Compound, Space group, Case, Theory, Result
MnTh3Si5, "Fdd2, no. 43", "neutral manganese-site vacancy (V_Mn), Mn-rich conditions", r²SCAN, E_f 0.4 eV
Ga4Co14Fe12Rb, "Cmcm, no. 63", -, r²SCAN, crystallographic density D_x 7.37 g/cm³; E_hull (compound itself excluded from the hull) 34 meV atom⁻¹; energy of cohesion 4.53 eV atom⁻¹; D(E_F) 0.25 per eV per atom
CaSc7V7O32S, "Cm, no. 8", -, HSE06, net magnetic moment μ 0.0 Bohr magnetons per atom
Zr24SbO47, "P1, no. 1", -, r²SCAN, E_form -3.6 eV atom⁻¹
Co7Ge2, "P-3m1, no. 164", -, r²SCAN, crystallographic density D_x 9.10 g/cm³; E_hull (compound itself excluded from the hull) 43 meV atom⁻¹; energy of cohesion 4.54 eV atom⁻¹; D(E_F) 0.71 per eV per atom
Pd4Ag3Hg, Amm2, -, r²SCAN, shear modulus 38 GPa; elastic modulus 104 GPa
Hf5Y2La3N10, "C2/m, no. 12", -, GGA-PBEsol, average surface energy γ_avg of the Wulff particle 1.18 J m-2; surface area fraction of the dominant form on the equilibrium crystal shape 65 %; flatness of the Wulff polyhedron 1.08; degree of elongation of the equilibrium particle shape 1.04; sphericity of the equilibrium crystal shape 0.80; E_f of a 5 nm nanoparticle -1.630 eV atom⁻¹
AsTe3, "R-3m, no. 166", "neutral arsenic-site vacancy (V_As), As-rich conditions", r2SCAN+rVV10, E_f -0.2 eV